DFT results

Compound	Symmetry	System	Theory	Remark	Density of states within about 0.2 eV of the Fermi level [states/eV per atom]
MoW2Ge2Si4	C2/m	(010) face, 9.1 Å thick film	DFT (PBEsol)	-	0.537
Al3Cu2	C2/m	(010) face, 8.7 Å thick film	DFT (PBEsol)	-	0.364
GaAu	Pnma	(010) face, 3.7 Å thick film	DFT (r2SCAN)	doubtful	0.326
Hf2CN	P4/mmm	(110) surface, 4.6 Å film	DFT (r2SCAN)	-	0.316
CuLaSbO	P4/nmm	(101) face, 7.6 Å thick film	DFT (r2SCAN)	-	0.326
Nb4CN2	I4/mmm	(100) face, 4.4 Å thick film	DFT (PBE)	-	0.642
orthorhombic PtSi	Pnma	-	DFT (LDA)	-	0.238
hR3-CaSi2	-	(10-11) face, 12.9 Å thick film	DFT (PBEsol)	-	0.418